Calculated properties

Cu₂LiGe [#225]
functional: DFT-r2SCAN
shear modulus: 44.9 GPa
Young's modulus: 118 GPa
Poisson ratio: 0.31
density: 6.91 g/cm³
hydrostatic bulk modulus: 103 GPa
universal anisotropy index: 4.7

zinc hexathiohypodiphosphate [#2]
functional: r²SCAN+rVV10
shear modulus: 15.1 GPa
Young's modulus: 38.2 GPa
Poisson ratio: 0.26
density: 3.05 g/cm³
hydrostatic bulk modulus: 21.8 GPa
universal anisotropy index: 9.4
observed: Zn2P2S6 (monoclinic, C2/m): density = 3.24 g/cm³ (calculated from X-ray cell)